{"formula": "RbKNaTaSe4", "sg": "I-4", "xc": "AM05", "remark": "doubtful: the cell and its end members may not have kept one structure", "energy of mixing from RbNa2TaSe4 and RbK2TaSe4 in the I-42m structure [meV/atom]": -2.426}